With one-shot HSE06 on r2SCAN+rVV10 orbitals and geometries, we obtain for a freestanding Al2O3 thin film with (001) surfaces and 2 cation layers derived from the bulk θ structure (C2/m) (indexed on a 11.8 × 2.9 × 5.6 Å cell, bare) (remark: not checked against measurements) an energy of the crystal that it was cut from relative to the bulk α (corundum, R-3c) phase of 45.1 meV per cation.

With r2SCAN+rVV10, we obtain for the (100) 180° DW in polar Pca21-phase HfO2 (with the tetragonal pattern reversed and the polar layers in register, strained across the polar axis by 0% along a and +1.5% along b) an avg. Hf bond length, mid-domain of 2.150 Å, a mean bond length dav of Hf in the domain-wall layer of 2.156 Å and an average Hf bond length in the activated state for wall propagation of 2.151 Å.

With optB88-vdW//rev-vdW-DF2, we obtain for SiI3OH* dissociation to SiI3* + OH* on Si-terminated MoSi2(112) (tetragonal phase) (remark: not checked against measurements) a ΔE of reaction with adsorbates at infinite separation of -1.30 eV.

With ωB97X-D3(BJ), we obtain for gaseous GaH2(OEt)⁺ (doublet, cation of: ethoxodihydridogallium) a zero-point vibrational energy (ZPVE) of 2.199 eV.